DFT results

Within HSE06, Se on O's site in monoclinic HfO2 (P21/c) (on the O site with 4 Hf neighbours at a mean 2.20 Å, net spin 0 μB at charge +6 and 1 μB at charge +5, in a metastable form at charge +6) (remark: it has rearranged away from the named sites; one charge is never the lowest (negative U); an unsure charge correction; such energies were too low in their lab check) is found to have a vertical emission energy if radiative (electron capture at charge +6) of 1.95 eV. the reaction of adsorbed BF with adsorbed H to form adsorbed HF and adsorbed B on molybdenum (111) was studied in harmonic transition-state theory on RPBE//rev-vdW-DF2 (remark: only an estimate, as no saddle converged), where its log10 of the forward rate constant in s⁻¹ (200 °C, per site at unit coverages) equals -3.9, its log10 of the forward rate constant in s⁻¹ (300 °C, per site at unit coverages) equals -1.1, its log10 of the forward rate constant in s⁻¹ (400 °C, per site at unit coverages) equals 0.9 and its log10 of the backward rate constant in s⁻¹ (300 °C, per site at unit coverages) equals 10.2. Within B2GP-PLYP-D3(BJ)//ωB97X-D3(BJ), Cl⁺ fragment ion production via e⁻ + ZrCl$_{2}$ → ZrCl + Cl⁺ + 2e⁻ in the gas phase (remark: not checked against measurements; a ground state's spin is unsure) is found to have a thermochemical threshold energy at 0 K of 18.33 eV. An ordered substitutional alloy with Mg occupying 1/16 of the Si sites in silicon (Fd$\bar{3}$m) (neutral Si$_{15}$Mg supercell, space group F$\bar{4}$3m, uniaxial tension along [111], all other stress components relaxed) was studied in r²SCAN, where its strain energy (at 15% tensile strain) equals 148.4 meV/atom, its strain energy (at 17.5% tensile strain) equals 195.6 meV/atom and its strain energy (at 20% tensile strain) equals 243.0 meV/atom. gas-phase CHFI fragmenting into CHI and atomic fluorine was studied in B2GP-PLYP-D3(BJ)//ωB97X-D3(BJ) (remark: not checked against measurements; a ground state's spin is unsure), where its bond dissociation energy at 0 K equals 4.85 eV. YMgPd (P$\bar{6}$2m) was studied in r²SCAN, where its lattice constant a equals 7.456 Å and its lattice constant c equals 4.047 Å. the reaction W(cyclo[CCHCHCHCHCH])(C6H6)* → W(C6H6)* + cyclo[CCHCHCHCHCH]* on Si-terminated tetragonal WSi2(112) was studied in optB88-vdW//rev-vdW-DF2 (remark: this method puts whole depositions too far uphill), where its reaction energy (each species adsorbed separately) equals -1.64 eV. Within ωB97X-D3(BJ), gaseous CH2(SiMe3)2 (name: bis(trimethylsilyl)methane) is found to have a Hirshfeld charge on each CH3 group of -0.10 e, a Hirshfeld charge on each Si atom of 0.39 e and a Hirshfeld charge on the CH2 group of -0.19 e. supported Pt_2 cluster on bare β-phase Mo$_{2}$N(001) (unreacted with the surface) was studied in PBEsol (remark: the same calculation in r2SCAN+rVV10 missed its lab check; rests on an intact structure that is metastable against reacting with the surface; the flat form may be barely stable, or a saddle), where its energy of the heaped or upright form less the flat-lying form equals 1.16 eV. Within scalar-relativistic PBE0, an isolated neutral Pd–Pb atom pair (state: lowest found, energy reference: free atoms) (remark: not checked against measurements) is found to have an interaction energy (0.9 Å apart) of 498.5 eV, an interaction energy (1 Å apart) of 317.4 eV and an interaction energy (1.1 Å apart) of 205.5 eV. Within r²SCAN+rVV10, a surface Al atom (bonded to H and 6 Al; 0.4 Å above the adsorbate-free surface's top heavy atom) beside reacted HCl (split into Cl (on Al) and H (on Al)) on bare (111)-oriented aluminum surface (surface coverage 0.91 nm⁻²) (remark: other products may be lower) is found to have a bond length Al-H of 1.61 Å, a shortest bond length Al-Al of 2.85 Å and a longest bond length Al-Al of 2.86 Å. Within r²SCAN, wz-ZnO:Li,Al with 16.7% Li and 16.7% Al as percentages of all cation sites (zero stress, one Zn$_{32}$Li$_{8}$Al$_{8}$O$_{48}$ special quasirandom structure (SQS)) (remark: not checked against measurements) is found to have a static permittivity perpendicular to c (at fixed strain) of 8.55 and a static permittivity along c (at fixed strain) of 9.31. SiGe (space group F-43m) doped with 3.7×10²⁰ cm⁻³ Ga occupying 1.56% of the Ge sublattice (neutral dopants arranged periodically in an ordered alloy, fixed undoped r2SCAN cell, without spin-orbit interaction) was studied in LAK on r²SCAN geometries (remark: the same calculation in HSE06 missed its lab check), where its optical effective mass of the holes equals 0.319 m_e and its unscreened plasma energy equals 1.26 eV. Within r²SCAN-D4//ωB97X-D3(BJ), the gas-phase dissociative ionization e⁻ + Si(OH)(OEt)2 → Si(OH)(OEt)⁺ + OEt + 2 e⁻ (remark: not checked against measurements; a structure keeps a stray imaginary mode) is found to have a thermochemical threshold energy at 0 K of 11.23 eV. polar orthorhombic (Pca21) ZrO2 with Ge on 6.25% of the cation sites, with the dopants filling adjacent cation planes in turn, normal to the polar phase's c axis (stress-free, Zr30Ge2O64 cell, uniform polarization reversal with oxygen crossing the cation planes, through Pbcm) was studied in HSE06 on r²SCAN+rVV10 geometries, where its computed band gap (at the transition state) equals 4.95 eV. Within r²SCAN, an O atom (neighbours Zn at 1.90 Å (which has 4 O), Zn at 1.92 Å (4 O), Zn at 1.93 Å (4 O), In at 2.25 Å (5 O); 2.66 Å from the defect) at interstitial H (charge -1; as H on metal; nearest metals In at 1.8 Å, Ga at 2.2 Å, Zn at 2.3 Å, In at 3.1 Å and In at 3.3 Å) in amorphous indium gallium zinc oxide with an atomic ratio of In:Ga:Zn = 3:1:2 (remark: such values missed their lab check; a learned potential made the glass; usually not the lowest form at this charge) is found to have a quadrupole coupling C_Q of ¹⁷O of 1.50 MHz and a field-gradient asymmetry η of 0.30.